First-principles data

HSE06 hybrid DFT run on monoclinic Pb4SSe3 in C2/m finished: calculated band-gap energy = 0.80 eV
HISS run on orthorhombic ZrNiGe in Pnma, (001)-oriented surface, 7.3-Å-thick slab finished: calculated band-gap energy = 0.00 eV
r2SCAN+SOC run on YPdAuAg in I-4m2 finished: calculated band-gap energy = 0.00 eV
r2SCAN meta-GGA run on hexagonal La2Rh3Ge in P63/mmc finished: calculated band-gap energy = 0.00 eV
HSE06+D3(BJ) run on monoclinic V2Sn3Se10 in C2/m finished: calculated band-gap energy = 0.00 eV
HSE06 hybrid DFT run on cubic TiRuFeGe in F-43m finished: calculated band-gap energy = 1.34 eV
HSE06 hybrid DFT run on tetragonal RuNbO4 in I41md, (110)-oriented surface, 9.6-Å-thick slab (remark: doubtful) finished: calculated band-gap energy = 1.02 eV
r2SCAN50 run on monoclinic CdTa2O6 in C2/m finished: calculated band-gap energy = 8.68 eV
HSE06 hybrid DFT run on tetragonal ScPtCu in I4mm, (100)-oriented surface, 5.0-Å-thick slab finished: calculated band-gap energy = 0.00 eV
r2SCAN meta-GGA run on hexagonal Fr2RbSb in P63/mmc, (0001)-oriented surface, 18.0-Å-thick slab finished: calculated band-gap energy = 0.27 eV
DFT (PBEsol) run on Ni2Cu2AlIn2 in Amm2 finished: calculated band-gap energy = 0.00 eV
HSEsol run on monoclinic Cs2In2As2O in C2/m finished: calculated band-gap energy = 1.56 eV
r2SCAN meta-GGA run on tetragonal CaPb in P4/mmm, (110)-oriented surface, 10.1-Å-thick slab finished: calculated band-gap energy = 0.00 eV
r2SCAN meta-GGA run on MnGeTe3 in R-3, sheet, 1 layer finished: calculated band-gap energy = 0.00 eV
SOGGA run on rhombohedral Ta7Mo in R-3m, (11-20)-oriented surface, 11.5-Å-thick slab finished: calculated band-gap energy = 0.00 eV
r2SCAN+rVV10 run on delta-Pd2Al3 in P-3m1, (10-10)-oriented surface, 7.3-Å-thick slab finished: calculated band-gap energy = 0.00 eV
DFT (PBEsol) run on tetragonal TaN in I41md, (110)-oriented surface, 9.2-Å-thick slab finished: calculated band-gap energy = 0.35 eV; vs measured: bulk TaN (ε, hexagonal B35): band gap 0 eV (a metal, no gap)
HSE06 hybrid DFT run on tetragonal CaMg2Y3 in P4/mmm finished: calculated band-gap energy = 0.00 eV
r2SCAN meta-GGA run on monoclinic Pb2TeO5 in C2/m (remark: doubtful: two programs disagree under PBEsol) finished: calculated band-gap energy = 2.02 eV
HSE06 hybrid DFT run on monoclinic HgTl2PbBr4 in C2/m finished: calculated band-gap energy = 2.42 eV
r2SCAN meta-GGA run on trigonal ZnNbF6 in P312, (11-20)-oriented surface, 10.0-Å-thick slab finished: calculated band-gap energy = 0.00 eV
DFT-LDA run on Ca3NiIn3Ge2 in P-62m finished: calculated band-gap energy = 0.00 eV
DFT (PBEsol) run on tetragonal Cs2CuBrCl6 in I4/mmm finished: calculated band-gap energy = 0.56 eV
DSH run on monoclinic Y3Al3In2N8 in P2/m finished: calculated band-gap energy = 3.15 eV
DD-PBE0 run on cubic Cs3TeO4F in P-43m finished: calculated band-gap energy = 7.34 eV
DFT (PBEsol) run on tetragonal Mg4LaIr2 in P42/mnm, (001)-oriented surface, 10.0-Å-thick slab finished: calculated band-gap energy = 0.00 eV
HSE06 hybrid DFT run on LaYbO3 in Pnma, (100) surface, 9.0 Å film finished: calculated band-gap energy = 0.00 eV
GFN1-xTB (tight binding) run on monoclinic Si3Ge5 in Cm finished: calculated band-gap energy = 0.22 eV
HSE06 hybrid DFT run on trigonal BaV2F6 in P-31m, (10-11)-oriented surface, 14.3-Å-thick slab (remark: not the ground state) finished: calculated band-gap energy = 2.64 eV
DD-RSH-CAM run on Be8Se5O3 in Cm finished: calculated band-gap energy = 3.24 eV
DFT (PBEsol) run on tetragonal Al3GaP2As2 in I4/mmm finished: calculated band-gap energy = 0.00 eV
r2SCAN meta-GGA run on tetragonal MnAgIn2S4 in I-42m finished: calculated band-gap energy = 0.00 eV